PBEsol on r²SCAN+rVV10 geometries gives perovskite BaTiO₃:(La,K) with 1 La and 1 K on the Ba sublattice, 8 formula units (lowest arrangement found, stress-free, space group Cm, pseudocubic axes a ≤ b ≤ c) (remark: not checked against measurements) an average Born effective charge of La along the a axis of 4.22 e, a site-averaged b-axis Born effective charge of lanthanum of 4.22 e, a Born effective charge along c averaged over all La ions of 4.22 e, an average Born effective charge of Ti along the a axis of 6.47 e, a site-averaged b-axis Born effective charge of titanium of 6.47 e and a Born effective charge along c averaged over all Ti ions of 6.31 e.